Calculated properties

With DFT (r2SCAN), we obtain for AlPd5P (space group #123) a heat of formation of -0.7 eV atom⁻¹.